First-principles data

[PBE0-D3(BJ)//ωB97X-D3(BJ)] gaseous Fe(iPr-amd)⁻, quintet, anion of: (N,N'-diisopropylacetamidinato)iron (remark: the triplet is spin-contaminated, so the true gap may differ much): electronic energy of the triplet relative to the quintet = 0.63 eV
[B2GP-PLYP-D3(BJ)//ωB97X-D3(BJ)] gaseous CoOI2⁻, quintet, anion of: diiodooxocobalt (remark: the triplet is spin-contaminated, so the true gap may differ much): electronic energy of the triplet relative to the quintet = 1.17 eV
[B2GP-PLYP-D3(BJ)//ωB97X-D3(BJ)] gaseous OsCl⁻, quintet, anion of: osmium monochloride (remark: the triplet is spin-contaminated, so the true gap may differ much): electronic energy of the triplet relative to the quintet = 0.72 eV
[r2SCAN-D4//ωB97X-D3(BJ)] gaseous RuCl(NH2), name: amidochlororuthenium: electronic energy of the triplet relative to the quintet = 0.40 eV
[r2SCAN-D4//ωB97X-D3(BJ)] gaseous Cr(acac)3⁻, quintet, anion of: tris(acetylacetonato)chromium (remark: the triplet is spin-contaminated, so the true gap may differ much; a ground state's spin is unsure): electronic energy of the triplet relative to the quintet = -0.63 eV
[r2SCAN-D4//ωB97X-D3(BJ)] gaseous VMe2⁻, quintet, anion of: dimethylvanadium (remark: the triplet is spin-contaminated, so the true gap may differ much): electronic energy of the triplet relative to the quintet = 0.36 eV
[r2SCAN-D4//ωB97X-D3(BJ)] gaseous IrF2⁺, quintet, cation of: iridium difluoride (remark: the triplet is spin-contaminated, so the true gap may differ much): electronic energy of the triplet relative to the quintet = 0.41 eV
[B2GP-PLYP-D3(BJ)//ωB97X-D3(BJ)] gaseous MoCl(NMe2), name: chloro(dimethylamido)molybdenum: electronic energy of the triplet relative to the quintet = 0.57 eV
[ωB97M-V//ωB97X-D3(BJ)] gaseous CoF2(NH2), name: amidodifluorocobalt: electronic energy of the triplet relative to the quintet = 0.36 eV
[r2SCAN-D4//ωB97X-D3(BJ)] gaseous FeO2, name: iron dioxide (remark: the triplet is spin-contaminated, so the true gap may differ much; a ground state's spin is unsure): electronic energy of the triplet relative to the quintet = 0.12 eV
[ωB97M-V//ωB97X-D3(BJ)] gaseous IrFCl⁺, quintet, cation of: chlorofluoroiridium (remark: the triplet is spin-contaminated, so the true gap may differ much): electronic energy of the triplet relative to the quintet = 0.25 eV
[r2SCAN-D4//ωB97X-D3(BJ)] gaseous Co(O)H, name: hydridooxocobalt (remark: the triplet is spin-contaminated, so the true gap may differ much): electronic energy of the triplet relative to the quintet = 0.88 eV
[ωB97M-V//ωB97X-D3(BJ)] gaseous RhCl2⁺, quintet, cation of: rhodium dichloride (remark: a ground state's spin is unsure): electronic energy of the triplet relative to the quintet = -0.05 eV
[ωB97M-V//ωB97X-D3(BJ)] gaseous MnO2⁻, quintet, anion of: manganese dioxide: electronic energy of the triplet relative to the quintet = 0.41 eV
[r2SCAN-D4//ωB97X-D3(BJ)] gaseous RuF(NH2), name: amidofluororuthenium: electronic energy of the triplet relative to the quintet = 0.45 eV
[PBE0-D3(BJ)//ωB97X-D3(BJ)] gaseous Mo(CO)(NH3), name: ammine(carbonyl)molybdenum: electronic energy of the triplet relative to the quintet = 0.40 eV
[r2SCAN-D4//ωB97X-D3(BJ)] gaseous RuI3⁻, quintet, anion of: ruthenium triiodide: electronic energy of the triplet relative to the quintet = 0.63 eV
[ωB97M-V//ωB97X-D3(BJ)] gaseous RuOCl⁻, quintet, anion of: chlorooxoruthenium: electronic energy of the triplet relative to the quintet = 0.24 eV
[B2GP-PLYP-D3(BJ)//ωB97X-D3(BJ)] gaseous FeCl2(CO)3, name: tricarbonyldichloroiron (remark: a ground state's spin is unsure): electronic energy of the triplet relative to the quintet = 0.27 eV, electronic energy of the singlet relative to the quintet = 0.31 eV
[r2SCAN-D4//ωB97X-D3(BJ)] gaseous CoCl2(PH3)⁺, quintet, cation of: dichloro(phosphine)cobalt (remark: a ground state's spin is unsure): electronic energy of the triplet relative to the quintet = 0.09 eV
[PBE0-D3(BJ)//ωB97X-D3(BJ)] gaseous Mo(OAc)3⁻, quintet, anion of: tris(acetato)molybdenum: electronic energy of the triplet relative to the quintet = 0.65 eV
[PBE0-D3(BJ)//ωB97X-D3(BJ)] gaseous CoCl2(OH2)⁺, quintet, cation of: aquadichlorocobalt (remark: the triplet is spin-contaminated, so the true gap may differ much): electronic energy of the triplet relative to the quintet = 0.57 eV
[ωB97M-V//ωB97X-D3(BJ)] gaseous MoCl2(CO), name: carbonyldichloromolybdenum (remark: a ground state's spin is unsure): electronic energy of the triplet relative to the quintet = 0.10 eV
[PBE0-D3(BJ)//ωB97X-D3(BJ)] gaseous RuOF⁻, quintet, anion of: fluorooxoruthenium (remark: a ground state's spin is unsure): electronic energy of the triplet relative to the quintet = 0.26 eV